Simulation summary

We ran r2SCAN+rVV10 on tetragonal (P42/nmc) HfO2 with Si on 3.12% of the cation sites and Ti on 3.12% of the cation sites (stress-free, one quasi-random Hf30SiTiO64 cell) (remark: this method missed its lab check; the tetragonal cell is distorted, and is tetragonal only on average) and found that its energy relative to the polar o-phase (Pca2_1) is 15.0 meV per formula unit.
We ran GGA-PBEsol on La,V co-doped antipolar orthorhombic Pbca ZrO₂ with 9.38% La and 9.38% V on the cation sites (zero pressure, one Zr₂₆La₃V₃O₆₄ SQS) (remark: not checked against measurements; the polar phase is strongly distorted) and found that its energy relative to the polar o-phase (Pca2_1) is 32.3 meV per formula unit.
When (Y,W)-codoped HfO₂ in the non-polar Pbcn phase, with Y on 12.5% and W on 6.25% of cation sites (zero pressure, one Hf₂₆Y₄W₂O₆₄ SQS) is calculated with r²SCAN (remark: not checked against measurements), the energy relative to the polar o-phase (Pca2_1) is 14.4 meV per formula unit.
When P21/c HfO₂ with 6.25% of the cations replaced by Sr and 6.25% by W (zero pressure, one Hf₂₈Sr₂W₂O₆₄ SQS) is calculated with GGA-PBEsol (remark: not checked against measurements), the energy relative to the polar o-phase (Pca2_1) is -40.9 meV per formula unit.
We ran LDA on tetragonal Hf₀.₅Zr₀.₅O₂ (P42/nmc) whose cation sites are 3.12% Al and 3.12% Gd and whose O sites are 1.56% vacant for charge compensation (zero pressure, one Hf₁₅Zr₁₅AlGdO₆₃ SQS) (remark: the same calculation in r2SCAN+rVV10 missed its lab check) and found that its energy relative to the polar o-phase (Pca2_1) is -1.3 meV per formula unit.
We ran r²SCAN on P21/c HfO₂ with 3.12% of the cations replaced by Sc and 3.12% by V (zero pressure, one Hf₃₀ScVO₆₄ SQS) (remark: not checked against measurements) and found that its energy relative to the polar o-phase (Pca2_1) is -57.7 meV per formula unit.
When tetragonal (P42/nmc) Hf0.25Zr0.75O2 with Si on 3.12% of the cation sites (stress-free, one quasi-random Zr24Hf7SiO64 cell) is calculated with r2SCAN+rVV10 (remark: this method missed its lab check), the energy relative to the polar o-phase (Pca2_1) is -8.2 meV per formula unit.
We ran GGA-PBEsol on monoclinic (P21/c) ZrO2 with Mg on 6.25% of the cation sites and Ta on 12.5% of the cation sites (stress-free, one quasi-random Zr26Ta4Mg2O64 cell) (remark: not checked against measurements) and found that its energy relative to the polar o-phase (Pca2_1) is -62.2 meV per formula unit.
When P21/c ZrO₂ co-doped with 6.25% Sc on the cation sublattice and 3.12% H on the anion sublattice (zero pressure, one Zr₃₀Sc₂O₆₂H₂ SQS) is calculated with GGA-PBEsol (remark: not checked against measurements), the energy relative to the polar o-phase (Pca2_1) is -56.8 meV per formula unit.
When Ba,Ta co-doped antipolar orthorhombic Pbca ZrO₂ with 3.12% Ba and 6.25% Ta on the cation sites (zero pressure, one Zr₂₉Ta₂BaO₆₄ SQS) is calculated with r2SCAN+rVV10 (remark: not checked against measurements), the energy relative to the polar o-phase (Pca2_1) is -15.3 meV per formula unit.
When Sc,Mo co-doped antipolar orthorhombic Pbca ZrO₂ with 6.25% Sc and 3.12% Mo on the cation sites (zero pressure, one Zr₂₉Sc₂MoO₆₄ SQS) is calculated with HSE06 on r2SCAN+rVV10 geometries (remark: not checked against measurements), the energy relative to the polar o-phase (Pca2_1) is -2.4 meV per formula unit.
We ran r²SCAN on Cr-doped antipolar orthorhombic Pbca Hf₀.₅Zr₀.₅O₂ with 12.5% Cr on the cation sites and 3.12% charge-compensating O vacancies on the O sites (zero pressure, one Hf₁₄Zr₁₄Cr₄O₆₂ SQS) (remark: not checked against measurements) and found that its energy relative to the polar o-phase (Pca2_1) is -2.3 meV per formula unit.
When Y,V co-doped antipolar orthorhombic Pbca Hf₀.₅Zr₀.₅O₂ with 9.38% Y and 9.38% V on the cation sites (zero pressure, one Hf₁₃Zr₁₃Y₃V₃O₆₄ SQS) is calculated with r2SCAN+rVV10 (remark: not checked against measurements; the polar phase is strongly distorted), the energy relative to the polar o-phase (Pca2_1) is 17.0 meV per formula unit.
We ran HSE06 on r2SCAN+rVV10 geometries on P42/nmc-phase HfO₂ whose cation sites are 6.25% Sc and whose anion sites are 3.12% H (zero pressure, one Hf₃₀Sc₂O₆₂H₂ SQS) (remark: the same calculation in r2SCAN+rVV10 missed its lab check) and found that its energy relative to the polar o-phase (Pca2_1) is 65.9 meV per formula unit.
We ran HSE06 on r2SCAN+rVV10 geometries on magnesium-doped tetragonal Hf₀.₇₅Zr₀.₂₅O₂ (space group P42/nmc) with Mg on 6.25% of its cation sites and compensating vacancies on 3.12% of its O sites (zero pressure, one Hf₂₃Zr₇Mg₂O₆₂ SQS) (remark: the same calculation in r2SCAN+rVV10 missed its lab check; the tetragonal cell is distorted, and is tetragonal only on average) and found that its energy relative to the polar o-phase (Pca2_1) is 7.1 meV per formula unit.
When La,W co-doped antipolar orthorhombic Pbca ZrO₂ with 12.5% La and 6.25% W on the cation sites (zero pressure, one Zr₂₆La₄W₂O₆₄ SQS) is calculated with GGA-PBEsol (remark: not checked against measurements), the energy relative to the polar o-phase (Pca2_1) is 2.1 meV per formula unit.
When (Ca,Ta)-codoped HfO₂ in the non-polar Pbcn phase, with Ca on 3.12% and Ta on 6.25% of cation sites (zero pressure, one Hf₂₉Ta₂CaO₆₄ SQS) is calculated with GGA-PBEsol (remark: not checked against measurements), the energy relative to the polar o-phase (Pca2_1) is 58.3 meV per formula unit.
We ran r2SCAN+rVV10 on P21/c HfO₂ with 6.25% of the cations replaced by Ca and 12.5% by Ta (zero pressure, one Hf₂₆Ta₄Ca₂O₆₄ SQS) (remark: not checked against measurements) and found that its energy relative to the polar o-phase (Pca2_1) is -58.1 meV per formula unit.
We ran r2SCAN+rVV10 on P21/c ZrO₂ with 3.12% of the cations replaced by Ba and 3.12% by W (zero pressure, one Zr₃₀BaWO₆₄ SQS) (remark: not checked against measurements) and found that its energy relative to the polar o-phase (Pca2_1) is -23.4 meV per formula unit.
We ran GGA-PBEsol on Eu-doped antipolar orthorhombic Pbca Hf₀.₅Zr₀.₅O₂ with 18.8% Eu on the cation sites and 4.69% charge-compensating O vacancies on the O sites (zero pressure, one Hf₁₃Zr₁₃Eu₆O₆₁ SQS) (remark: not checked against measurements; the polar phase is strongly distorted; a more distorted form of the stress-free polar phase is lower; the antipolar phase is strongly distorted; a more distorted form of the stress-free antipolar phase is lower) and found that its energy relative to the polar o-phase (Pca2_1) is -17.7 meV per formula unit.
When Pbca HfO₂ doped with 3.12% Sr on the cation sublattice, with 1.56% charge-compensating plus 3.12% uncompensated vacancies on the O sublattice (zero pressure, one Hf₃₁SrO₆₁ SQS) is calculated with r²SCAN (remark: not checked against measurements), the energy relative to the polar o-phase (Pca2_1) is -13.2 meV per formula unit.
We ran GGA-PBEsol on Ge,Sn co-doped antipolar orthorhombic Pbca ZrO₂ with 6.25% Ge and 6.25% Sn on the cation sites (zero pressure, one Zr₂₈Ge₂Sn₂O₆₄ SQS) (remark: not checked against measurements) and found that its energy relative to the polar o-phase (Pca2_1) is 19.4 meV per formula unit.
When P21/c HfO₂ with 9.38% of the cations replaced by Sc and 9.38% by P (zero pressure, one Hf₂₆Sc₃P₃O₆₄ SQS) is calculated with HSE06 on r2SCAN+rVV10 geometries (remark: not checked against measurements), the energy relative to the polar o-phase (Pca2_1) is -51.3 meV per formula unit.
When Mg,Ta co-doped antipolar orthorhombic Pbca ZrO₂ with 3.12% Mg and 6.25% Ta on the cation sites (zero pressure, one Zr₂₉Ta₂MgO₆₄ SQS) is calculated with r²SCAN (remark: not checked against measurements), the energy relative to the polar o-phase (Pca2_1) is -9.0 meV per formula unit.